Calculated properties

| Formula | Symmetry | System | expt. | Theory | Remark | Vacuum work function [eV] |
|---|---|---|---|---|---|---|
| HfZr2CN2 (10-10) | P-3m1 | t_film = 5.6 Å | - | r²SCAN | - | 3.55 |
| Mg3La | Fm-3m | (110) surface, 7.9 Å film | - | r²SCAN | - | 3.63 |
| AuBe (001) | P213 | t_film = 7.0 Å | - | PBE | - | 4.97 |
| zirconium nitride (ZrN) | - | (10-10) thin film, roughly 8 Å in thickness, outermost Zr sites occupied by Ta | - | r²SCAN | - | 3.85 |
| TiTaMo2 (010) | Imm2 | t_film = 6.7 Å | - | PBEsol | - | 4.68 |
| ordered PdGe0.5Si0.5 (100) | Pmn21 | t_film = 3.5 Å | - | PBE | - | 4.54 |
| 6R-calcium disilicide (11-20) | R-3m | t_film = 7.7 Å | - | PBEsol | - | 3.57 |
| FeBC (10-10) | P63mc | t_film = 9.4 Å | - | PBEsol | doubtful: the cells may differ in a second way, such as a distortion that only some of them made, so their differences needn't come from the stated change | 4.10 |
| TaWGe2Si2 | Amm2 | (010) surface, 9.3 Å film | - | LDA | - | 4.56 |
| Au3In2Ga4 | P-3m1 | (10-10) surface, 7.7 Å film | - | PBEsol | - | 4.25 |
| Ni2Au3Al3 (110) | P4mm | t_film = 6.9 Å | - | PBE | - | 4.57 |
| ordered TaAs0.5P0.5 (010) | Imm2 | t_film = 8.4 Å | - | optB88-vdW | - | 4.91 |
| Nb | Im-3m | (111) surface, 4.8 Å film | work function 4.36 eV (bcc, single crystal, (111) face) | PBE | - | 3.66 |
| MnP-type platinum silicide (100) | - | t_film = 11.3 Å | PtSi (Pnma): work function 4.97 eV | RPBE | - | 4.97 |
| 1H-CaAlSi (11-20) | P-6m2 | t_film = 4.2 Å | - | PBE | - | 3.77 |
| ordered Zr0.5Ti0.5Si | - | (100) thin film, thickness ≈ 10 Å, indices referred to the ordered cell, Ta substituted for the outermost Zr | - | r²SCAN | - | 4.06 |